Simulation summary

According to transition-state theory on r2SCAN+rVV10 (no better than guessing on published processes), the initial uptake of HfCl4 with no inhibitor on Cu(111) (bare) versus the hydroxylated monoclinic ZrO$_{2}$($\bar{1}$11) surface (4.5 bridging OH groups per nm²) (precursor at 10 Pa) (remark: this method missed its lab check on sticking probabilities; first steps on ideal surfaces, not a film's selectivity; the limits are for a further step that takes 1 s or no time; this approach missed its lab check on selectivity; uptake on ZrO2 may be too high) has a lower limit of log10 of the uptake rate on Cu(111) over that on ZrO2 (150 °C) of -3.0, a lower limit of log10 of the uptake rate on Cu(111) over that on ZrO2 (250 °C) of -5.5, a lower limit of log10 of the uptake rate on Cu(111) over that on ZrO2 (350 °C) of -7.2, a upper limit of log10 of the uptake rate on Cu(111) over that on ZrO2 (150 °C) of 0.0, a upper limit of log10 of the uptake rate on Cu(111) over that on ZrO2 (250 °C) of 0.0 and a upper limit of log10 of the uptake rate on Cu(111) over that on ZrO2 (350 °C) of 0.0.